r²SCAN gives LaPdAu11 (C2/m, monoclinic) a bulk modulus of 130 GPa.
r²SCAN gives Mn2Pd4InSn (R-3m, rhombohedral) a modulus of rigidity of 36.5 GPa, an E-modulus of 101 GPa, a Poisson ratio (ν) of 0.38, a theoretical density of 9.82 g/cm3, a bulk modulus B of 139 GPa and a universal anisotropy of 5.2.
r²SCAN gives Ag6ZnGa8 (R-3, rhombohedral) an average Ag Bader charge of -0.15 e, an average Zn Bader charge of 0.30 e and an average Ga Bader charge of 0.07 e.
r²SCAN+rVV10 shifted to the HSE06 gap predicts that C16H12N2O2 (P2_1/c, monoclinic) has an index of refraction for b-polarized light (589 nm) of 1.81, a refractive index at 589 nm for light polarized at 7° to a of 2.02 and a n(589 nm) nearly ⊥ ab of 2.68.
r²SCAN gives BaSrCaMgSi2O8 (P3m1) a VB1–VB2 splitting of 0.05 eV.
r²SCAN+U predicts that Na6CrCl8 (I4/mmm, tetragonal) has a mean atomic spin moment of chromium including its induced spin density of 4 μ_B.
r²SCAN gives Sc5ZrAu4 (P4/mmm, tetragonal) an average Sc Bader charge of 1.53 e, an average Zr Bader charge of -0.83 e and an average Au Bader charge of -1.71 e.
r²SCAN+rVV10 predicts that CsLiReCl6 (P312, trigonal) has an energy above the ground-state hull of 45 meV atom⁻¹, an atomization energy per atom of 3.57 eV/atom, a theoretical density of 3.30 g/cm3 and a DFT+SOC formation energy of -1.528 eV/atom.